DFT results

[r2SCAN] MgTaPd₆ (space group P4/mmm): N(E_F) with SOC = 0.36 per eV per atom
[HSE06] CsC₂N₅ (space group C2/c): computed VBM–CBM gap = 5.59 eV
[r2SCAN+rVV10] C₂₂H₂₄N₂O₈ (space group P1̄): electron DOS mass m_de = 7.3 mₑ, effective conduction band density of states (300 K) = 5e+20 cm^-3, ΔE to next CB = 1.89 eV, effective mass of a hole (m*_h) = 6.4 mₑ, m_h* (DOS) = 5.9 mₑ, effective density of states at the valence band edge at 300 K = 3.6e+20 cm^-3
[r2SCAN] CsTlPbF₄ (space group I4mm): m_h* (ab plane) = 0.46 mₑ